Computed values

* bcc Tl: RPBE mean Fermi velocity 12.22 10⁵ m/s
* CuO<sub>2</sub>Pb in No. 99: DFT (LDA) mean Fermi velocity 4.753 10⁵ m/s